First-principles data

## tetragonal Nb3Ir4Zn(110) in P4/mmm, 8.1 Å film
DFT (PBEsol) results
work function: 4.67 eV

## orthorhombic MgCd2STe2(010) in Imm2, 13.2 Å film
hybrid DFT (HSE06) results
ionization energy: 6.01 eV